DFT results

At the r²SCAN+rVV10 level, a film of hexagonal K3As(10-10) on trigonal SrMg2As2(0001) shows a work of separation W_sep of 0.49 J m⁻², a shortest film–substrate distance of 2.56 angstrom and an interfacial dipole shift of -1.14 eV.
According to r²SCAN+rVV10, a film of full-Heusler Co2FeGa(110) on ilmenite-type CaSnO3(10-14) has a shortest film–substrate distance of 1.99 angstrom and an interfacial dipole shift of 0.48 eV.